{"compound": "ditantalum nitride", "space_group": "P-31m", "system": "vacancy-assisted In migration, Ta-site substitutional–vacancy pair, vacancy also on the Ta site", "method": "optB86b-vdW on r²SCAN geometries", "remark": "the same calculation in r2SCAN missed its lab check", "activation energy for diffusion with a frozen-in vacancy concentration [eV]": 3.41}
{"compound": "amorphous In-Ga-Zn oxide (In:Ga:Zn = 1:3:2)", "system": "Zn atom (bonded to 4 O at 1.88 to 2.24 Å), defect-free, quenched sample 8", "method": "r²SCAN with semicore states", "remark": "such values missed their lab check; a learned potential made the glass", "⁶⁷Zn quadrupole coupling C_Q (eQV_zz/h) [MHz]": 35.2}
{"compound": "insertion reaction Nb(CH3)3Cl2 + SiCl2 → Nb(SiCl3)(CH3)3Cl in the gas phase", "method": "r²SCAN-D4//ωB97X-D3(BJ)", "remark": "the same calculation in ωB97M-V missed its lab check on transition metals' reaction enthalpies", "reaction enthalpy ΔH_r (298 K) [kJ/mol]": -101.5}
{"compound": "hydroxylated wurtzite ZnO(0001) with 5.6 bridging OH/nm²", "system": "reaction O-H* + InCp → O-In* + CpH (first ligand exchange), 1.08 nm² supercell", "method": "rev-vdW-DF2//r²SCAN+rVV10", "remark": "not checked against measurements; a bond of the adsorbed molecule has already changed; the polar slab has an unscreened field", "binding energy before reaction (negative if bound) [eV]": -1.13}
{"compound": "InAs (F-43m) with Zr on 3.12% of the In sites (5.6×10²⁰ cm⁻³)", "system": "periodic array of neutral dopants, at the undoped r2SCAN+rVV10 lattice, site symmetry 222", "method": "DFT (r2SCAN)", "remark": "not checked against measurements; another form is close in energy, and other methods may prefer it", "⟨d_NN⟩ around Zr [Å]": 2.629, "distance of Zr from the ideal lattice position [Å]": 0.00, "total magnetic moment per dopant [μ_B]": 0.93, "average first-shell distance around the replaced atom in the undoped lattice [Å]": 2.634}
{"compound": "product-side complex along the gas-phase abstraction path from TaI5 + GeH3 to TaI4 + GeH3I", "system": "spin-1/2 state", "method": "PBE0-D3(BJ)//ωB97X-D3(BJ)", "remark": "not checked against measurements; strong spin-orbit coupling is left out", "298 K enthalpy referenced to the isolated reactants [kJ/mol]": -124.6}
{"compound": "MgZn3Se4", "space_group": "P-43m", "system": "Mo on Zn's site, an ordered alloy", "method": "r²SCAN with HSE06 band edges", "remark": "a further charge may be stable", "upper limit of the stable charge-state range [e]": 2, "lowest stable net charge [e]": -1}
{"compound": "reaction 5 TiCpCl3(g) + 27/2 Si2Cl6(g) + 5/2 H2(g) → Ti5Si3(s) + 24 SiCl4(g) + 5 CpH(g)", "method": "rev-vdW-DF2", "remark": "this method missed its lab check, putting depositions too far uphill", "reaction energy (electronic) [eV]": 5.80, "reaction Gibbs energy at 200 °C with all gaseous species at partial pressures of 1 bar [eV]": 1.43, "reaction Gibbs energy at 300 °C with all gaseous species at partial pressures of 1 bar [eV]": 0.61, "reaction Gibbs energy at 400 °C with all gaseous species at partial pressures of 1 bar [eV]": -0.17}